| formula | case | theory | remark | result |
|---|---|---|---|---|
| substitutional Ti on the Ru site in amorphous Ru37Ta37N26 | averaged over the different sites | RPBE on r²SCAN geometries | not checked against measurements; a learned potential made the glass; only 2 sites gave a value | substitutional defect formation energy (bulk Ti and bulk Ru reservoirs) -0.64 eV |
| polar Pca2₁ phase of ZrO2 with 6.25 cat.% Ti | ε = 0% (biaxial), (001) film, Zr30Ti2O64 SQS supercell, uniform P reversal along the tetragonal-mediated path | r²SCAN+rVV10 | - | mean anion shift relative to the cation sublattice 0.560 Å; Z* of an anion averaged over its travel -1.97 e |
| Ru(chd) adsorbed on Al-terminated RuAl(100) precovered with 9.3 Al per nm² | 1.07 nm² cell, chd: 1,3-cyclohexadiene | rev-vdW-DF2 | this method missed its lab check on clean surfaces | formation energy w.r.t. Ru(s) + CH4(g) + H2(g) 4.06 eV; adsorption energy penalty vs. the clean surface (positive = weaker binding) -1.36 eV |
| amorphous In-Ga-Zn oxide (In:Ga:Zn = 2:1:2) | O atom (bonded to 1 In, 1 Ga and 2 Zn; 3.95 Å from the defect) at an O vacancy holding one H (charge -1; as H on metal; the missing O was bonded to 2 Ga and 1 Zn; nearest metals Zn at 1.7 Å, Ga at 1.8 Å, Ga at 2.6 Å, Zn at 2.9 Å and In at 3.2 Å) | LAK on r²SCAN geometries | such values missed their lab check; a learned potential made the glass; it may ionize in a larger cell; metals trap two of the electrons, and in HSE06 such forms are almost never as stable as charge +1; includes a lasting rearrangement of the glass | ¹⁷O C_Q 3.59 MHz |